Simulation summary

| compound | symmetry | case | method | theoretical occupied-unoccupied gap [eV] |
|---|---|---|---|---|
| In<sub>2</sub>Al<sub>2</sub>SbPAs<sub>2</sub> | Pm, No. 6 | - | DFT-LDA | 0.063 |
| Hg2STe | P-4m2 | P substituting for S, under -0.5% of biaxial strain in the (001) plane, 1 in 8 | GGA-PBEsol | 0.000 |